First-principles data

aminated monoclinic HfO2(001), with 3.8 bridging NH2 and 3.8 bridging OH per nm², then modified (added HF: 0.9 per nm²), recoil ejection of Hf(NH3) from the surface, outward normal recoil of the whole Hf(NH3) group, 5 Hf-O and 1 Hf-F bonds to the surface, Hf 2.72 Å below the highest atom, 1.06 nm² cell at 0 K by RPBE on r2SCAN geometries (remark: not checked against measurements) -> unrelaxed binding energy of Hf(NH3) (cost of removal as a neutral unit, all atoms fixed) 22.14 eV
H-terminated Si(110) (one H per surface Si) after addition of 4.8 HF per nm², recoil ejection of F from the surface, outermost F coordinated to 1 Si of the surface, kicked straight out along the normal, lateral cell area 1.25 nm², 0 K by PBEsol on r2SCAN geometries (remark: the same calculation in r2SCAN missed its lab check on differences between elements' cohesive energies) -> single-point removal energy of neutral F with no geometry optimization 7.00 eV
hydroxylated monoclinic ZrO2(-111), with 2.3 terminal OH, 2.3 bridging OH and 2.3 H2O per nm², recoil ejection of H2O from the surface, surface-normal impulse toward the vacuum on all of H2O, linked to the slab by 1 O–Zr bond, its O located 0.23 Å below the uppermost atom, 1.33 nm² cell at 0 K by r2SCAN (remark: not checked against measurements) -> unrelaxed binding energy of H2O (cost of removal as a neutral unit, all atoms fixed) 1.56 eV
Cl-modified Ge(100) (3.1 Cl atoms/nm² added to the clean p(2×2) buckled-dimer surface), recoil ejection of Cl from the surface, outermost Cl coordinated to 1 Ge of the surface, kicked straight out along the normal, lateral cell area 1.28 nm², 0 K by r2SCAN+rVV10 on r2SCAN geometries (remark: the same calculation in r2SCAN missed its lab check on differences between elements' cohesive energies) -> single-point removal energy of neutral Cl with no geometry optimization 3.67 eV
hydroxylated anatase TiO2(001), with 4.7 terminal OH per nm², recoil ejection of Ti(OH) from the surface, center-of-mass impulse on Ti(OH) along the outward normal, with its Ti atom 2.25 Å below the highest atom and 4 Ti-O bonds to the substrate, cell area 1.28 nm², T = 0 K by r2SCAN (remark: not checked against measurements) -> unrelaxed binding energy of Ti(OH) (cost of removal as a neutral unit, all atoms fixed) 17.20 eV
OH-terminated a-InGaZnO4, reconstructed, then dosed with HF at 0.9 nm⁻², recoil ejection of F from the surface, momentum imparted along the outward normal to F lying 0.22 Å below the uppermost atom and held to the surface by 1 F-Ga bond, 1.16 nm² surface cell at 0 K by HSE06 on r2SCAN geometries (remark: not checked against measurements; a learned potential made the glass) -> single-point removal energy of neutral F with no geometry optimization 5.72 eV
initially bare Cu(110), then modified (added S: 2.8 per nm²), recoil ejection of S from the surface, kick along the outward normal to the S atom, which has 5 S-Cu bonds to the surface and is outermost, 0.72 nm² cell at 0 K by r2SCAN+rVV10 on r2SCAN geometries (remark: the same calculation in r2SCAN missed its lab check on differences between elements' cohesive energies) -> single-point removal energy of neutral S with no geometry optimization 5.41 eV
initially bare Al(110), then modified (added Br: 4.4 per nm²), recoil ejection of AlBr from the surface, kick along the outward normal to the group AlBr as a whole with ligands that it shared with its neighbours, which has 7 Al-Al and 1 Br-Al bonds to the surface and whose Al lies 2.40 Å below the highest atom, 0.90 nm² cell at 0 K by r2SCAN (remark: this method missed its lab check on differences between elements' cohesive energies) -> unrelaxed binding energy of AlBr (cost of removal as a neutral unit, all atoms fixed) 2.65 eV